First-principles data

cubic Laves phase YbCo2 | GGA-PBEsol (remark: doubtful; without LO-TO splitting) | maximum zone-center phonon frequency (no LO-TO splitting) 275 1/cm
Zr4Ta4CuAu3 in I4mm | GGA-PBEsol (remark: without LO-TO splitting) | maximum zone-center phonon frequency (no LO-TO splitting) 205 1/cm
stannite Ag2ZnSnS4, biaxially strained by +1.5% in the (001) plane | r2SCAN meta-GGA (remark: without LO-TO splitting) | maximum zone-center phonon frequency (no LO-TO splitting) 329 1/cm
AuPbBi in P3m1, with the lattice vectors of AuSnBi | GGA-PBEsol (remark: without LO-TO splitting) | maximum zone-center phonon frequency (no LO-TO splitting) 125 1/cm